[DFT (r2SCAN)] Li5CuN2 (space group P6/mmm): magnetic moment = 0.0 μB per atom
[DFT (r2SCAN)] Mn3NbO8 (space group Cmmm): magnetic moment = 0.0 μB per atom
[r2SCAN+U] sodium hexafluoronickelate(III) (Na3NiF6) (space group C2/m) (remark: the magnetic order is undecided): magnetic moment = 0.1 μB per atom
[DFT (r2SCAN)] LiThFeH5 (space group P-4m2): magnetic moment = 0.0 μB per atom